Computed values

crystal, symmetry, case, functional, remark, result
CuAl2, I4/mcm, "free-standing 1.84 nm thick (110) film, 17 atomic layers, both faces Al-terminated and cut 1.35 Å above the next Al layer, with 4.9 F atoms/nm² adsorbed in an ordered layer on the top face, 300 K, current along [001]", r2SCAN meta-GGA, not checked against measurements, ballistic conductance per width 14.2 G₀/nm; ballistic conductance per cross-sectional area 0.597 ×10¹⁵ S/m²; ratio to the bulk's ballistic conductance per area 0.536; ratio to the bulk's conductivity (at the same constant relaxation time) 0.360; ratio to the clean film's ballistic conductance (along the same crystal direction) 0.727
"Si(SiH₃)₃-SiH₃ + CH3CO3H reaction (aqueous Si-Si oxidation, cluster model of Si)", -, "single-step oxidation in 1 M etchant, 3 extra water molecules treated explicitly", ωB97M-V/SMD//B3LYP-D4, this method missed its lab check, "electronic energy of the reactant complex relative to the separated reactants -26.9 kJ/mol; electronic energy of the transition state relative to the separated reactants (2 Si-O bonds form, Si-Si breaks, O-O breaks and 3 H transfers) 51.6 kJ/mol; electronic energy of the product complex relative to the separated reactants -506.4 kJ/mol"
amorphous InGaZnO₄ (a-InGaZnO₄), -, "O atom (bonded to 2 Ga and 1 Zn; 2.81 Å from the defect) at interstitial H (charge -1; as a hydroxyl; nearest metals Zn at 2.5 Å, Ga at 2.7 Å, Zn at 2.7 Å, In at 2.8 Å and Zn at 2.8 Å)", HSE06 on r2SCAN geometries, "such values missed their lab check; a learned potential made the glass; metals trap two of the electrons, and in HSE06 such forms are almost never as stable as charge +1; includes a lasting rearrangement of the glass", quadrupole coupling C_Q of ¹⁷O 5.69 MHz
clean (100) surface of TiN, -, "reaction Hf(NMe2)4 → C8H23HfN4* + H* (by C-H scission, on the surface's metal atoms; Hf(NMe2)4 = tetrakis(dimethylamido)hafnium) at a full inhibitor layer of butanethiol (bound by BuSH → C4H9S* + ½ H2; 5.6 per nm²), in-plane cell area 1.78 nm²", optB88-vdW//r2SCAN+rVV10, "not checked against measurements; from a constrained structure, not a true saddle; its electronic state is in doubt; the inhibitors move aside, over an unknown barrier; the reference layer relaxed to a lower form", activation barrier (from the adsorbed state) 5.63 eV